DFT results

## Zr₂CSn MAX phase (P6₃/mmc), nitrogen on the carbon site, sublattice concentration 1/8
PBE results
DOS near EF (about ±0.4 eV): 0.407 states/eV per atom

## AlHf₃N (Cmcm)
PBE results
DOS near EF (about ±0.4 eV): 0.499 states/eV per atom

## NbWS3Se (P3m1), neutral S vacancy (site 3 of 3), 24-atom cell
GFN1-xTB (tight binding) results
DOS near EF (about ±0.4 eV): 0.532 states/eV per atom

## Si₂GeC (P4̄m2)
GFN1-xTB (tight binding) results
DOS near EF (about ±0.4 eV): 0.112 states/eV per atom
Hill-averaged shear modulus GH: 65.79 GPa
VRH Young's modulus: 167.9 GPa
Poisson's ratio (Hill): 0.276
longitudinal acoustic velocity (polycrystalline average): 7.707 km s⁻¹
transverse acoustic velocity vT in polycrystalline form: 4.284 km s⁻¹

## NiCoMn₂P₂ (Pmn2₁)
PBEsol results
DOS near EF (about ±0.4 eV): 0.610 states/eV per atom
spin polarisation of the electronic states near the Fermi level: -46.32 %
largest atomic spin magnetic moment: 2.456 μ_B

## Ni₂CoSi₆ (C2/m)
r2SCAN+rVV10 results
DOS near EF (about ±0.4 eV): 0.155 states/eV per atom

## Al₃Co (Pm3̄m)
PBEsol results
DOS near EF (about ±0.4 eV): 0.398 states/eV per atom

## Pb₃Si₂C (I4̄m2), neutral lead-on-silicon antisite defect, supercell size: 30 atoms
r2SCAN results
DOS near EF (about ±0.4 eV): 0.223 states/eV per atom

## ZnCu₂Ni (P4/mmm), neutral vacancy on the copper sublattice, supercell size: 32 atoms
r2SCAN results
DOS near EF (about ±0.4 eV): 0.300 states/eV per atom

## VSe₂ (P3̄m1), arsenic on the selenium site, sublattice concentration 1/18
LDA results
DOS near EF (about ±0.4 eV): 0.686 states/eV per atom
spin polarisation of the electronic states near the Fermi level: 0.24 %
largest atomic spin magnetic moment: 0.067 μ_B

## RhAl3 (Pm-3m), neutral Al-on-Rh antisite, 32-atom cell
LAK results
DOS near EF (about ±0.4 eV): 0.290 states/eV per atom

## ordered NiGa₀.₅Al₀.₅ (Fm3̄m), lead on the aluminum site, sublattice concentration 1/8
PBEsol results
DOS near EF (about ±0.4 eV): 0.460 states/eV per atom

## ordered Hf₀.₅Ti₀.₅N (P3m1), zirconium on the hafnium site (site 2 of 3), sublattice concentration 1/12
rSCAN results
DOS near EF (about ±0.4 eV): 0.357 states/eV per atom

## Rh2Al5 (P63/mmc)
r2SCAN results
DOS near EF (about ±0.4 eV): 0.152 states/eV per atom

## Co (Fm3̄m), copper at a substitutional site, sublattice concentration 1/27
PBE results
DOS near EF (about ±0.4 eV): 1.127 states/eV per atom
spin polarisation of the electronic states near the Fermi level: -67.19 %
total magnetization of the cell: 41.99 μ_B
largest atomic spin magnetic moment: 1.641 μ_B

## NiPdPtCo (Pmmm), aluminum on the nickel site, 25% Al substitution
PBEsol results
DOS near EF (about ±0.4 eV): 1.331 states/eV per atom
spin polarisation of the electronic states near the Fermi level: -66.59 %
total magnetization of the cell: 12.17 μ_B
largest atomic spin magnetic moment: 1.972 μ_B

## ordered Ta₀.₅Nb₀.₅N (Pmm2)
PBEsol results
DOS near EF (about ±0.4 eV): 0.095 states/eV per atom

## Mn₂P (P6̄2m)
r2SCAN results
DOS near EF (about ±0.4 eV): 0.583 states/eV per atom
spin polarisation of the electronic states near the Fermi level: -61.09 %
largest atomic spin magnetic moment: 3.078 μ_B
measured: ordered moment = 1.68 μB (hexagonal, for Mn, 4.2 K, Mn II site)

## CuMg₃O₄ (Pm3̄m)
PBEsol results
DOS near EF (about ±0.4 eV): 0.167 states/eV per atom

## Al₂Cu (P3̄m1), manganese on the copper site, sublattice concentration 1/9
PBEsol results
remark: doubtful
DOS near EF (about ±0.4 eV): 0.342 states/eV per atom

## WNbSi4 (C2/m)
r2SCAN results
DOS near EF (about ±0.4 eV): 0.254 states/eV per atom

## AgCu2 (P-3m1), In substituting for Ag, 1 in 9
PBEsol results
remark: doubtful
DOS near EF (about ±0.4 eV): 0.317 states/eV per atom

## HfSTe (P3m1), iodine on the sulfur site, sublattice concentration 1/9
PBE+D3(BJ) results
remark: doubtful
DOS near EF (about ±0.4 eV): 0.257 states/eV per atom

## Al₂Ga₂N₃P (P3m1), neutral interstitial lithium, supercell size: 32 atoms
PBE+D4 results
DOS near EF (about ±0.4 eV): 0.111 states/eV per atom